DFT results

According to GGA-PBEsol, cubic MgTaRu$_2$ (space group Fm-3m) has a bulk modulus B of 217 GPa.
According to vdW-DF3-opt2, orthorhombic Ti$_2$CuAl (space group Amm2) has a N(E) within ~0.2 eV of E$_F$ of 1.230 states/eV per atom and a mean Fermi velocity ⟨v$_F$⟩ of 1.895 10⁵ m/s.
At the PBE0 level, monoclinic CsI$_2$ (space group C2/m) (remark: without LO-TO splitting) shows a highest-frequency Γ mode without LO–TO splitting of 173 1/cm.
At the BEEF-vdW level, WMo2STe4Se (space group Cm) shows a mean atomic volume of 25.7 Å³/atom.
At the N12 level, orthorhombic PbCd$_2$Te$_3$ (space group Imm2) shows a theoretical band-gap energy of 1.19 eV.
According to BEEF-vdW, Rb2Sc2F4BrCl3 (space group I4mm) has a theoretical band-gap energy of 3.79 eV.
According to r²SCAN, L12 MnPt3 (space group Pm-3m) (+0.8% biaxial strain in the (110) plane) (remark: without LO-TO splitting) has a highest-frequency Γ mode without LO–TO splitting of 207 1/cm.
At the r²SCAN level, tetragonal Ti$_3$RePt$_2$ (space group P4/mmm) (remark: without LO-TO splitting) shows a highest-frequency Γ mode without LO–TO splitting of 311 1/cm.
According to r2SCAN+D3(BJ), orthorhombic magnesium hafnate (MgHfO$_3$) (space group Cmcm) has a highest Gamma-point phonon wavenumber of the calculated cell of 710.9 1/cm.
According to PBE0, In2Ga3AsSb4 (space group R3m) has a theoretical band-gap energy of 0.76 eV.
According to r²SCAN, orthorhombic InSc$_2$Al$_2$N$_5$ (space group Imm2) (remark: doubtful) has a m$_h$* (harmonic average over directions) of 1.118 m_0.
According to r²SCAN, NaZn2AlS4 (space group I-42m) has a theoretical band-gap energy of 2.99 eV.